Calculations on Nb3V2Tl (Cmmm, orthorhombic) with rSCAN (remark: doubtful: it includes the strain energy of another functional's geometry) yield an energy of mixing from V5Tl and Nb5Tl in the Cmmm structure of 67.36 meV/atom.